Calculated properties

Task: estimate the DFT (LDA) result for the (110) surface of TiRuRhZn (F-43m) (10.6 Å film) (remark: doubtful: it includes the strain energy of another functional's geometry).
Answer: specific surface energy 2.35 J m-2

Task: estimate the DFT-r2SCAN result for the (100) surface of Sr5N2Se2 (C2/m) (11.5 Å film).
Answer: specific surface energy 0.42 J m-2

Task: estimate the DFT-r2SCAN result for the (1 0 1) VTi2Ge2 surface (P4/mbm) (10.8 Å slab).
Answer: specific surface energy 2.21 J m-2

Task: estimate the DFT-PBEsol result for the (11-20) ScKSeTe surface (R3m) (6.1 Å slab).
Answer: specific surface energy 0.54 J m-2

Q: What does HSEsol give for the (0 1 0) V5TaC6 surface (C2/m) (8.9 Å slab) (remark: doubtful: it includes the strain energy of another functional's geometry)?
A: The specific surface energy is 3.35 J m-2.

Task: estimate the DFT-HSE06 result for the (11-20) PdBaAs surface (P-6m2) (6.5 Å slab) (remark: doubtful: it includes the strain energy of another functional's geometry).
Answer: specific surface energy 0.80 J m-2

Q: What does PET-OMat-S (machine-learned potential) give for the (100) surface of LaRuNiAs2 (P4/nmm) (8.5 Å film)?
A: The specific surface energy is 1.14 J m-2.

Q: What does HISS+SOC give for the (1 0 1) Lu2Ba3O6 surface (I4/mmm) (4.2 Å slab) (remark: doubtful: it includes the strain energy of another functional's geometry)?
A: The specific surface energy is 0.71 J m-2.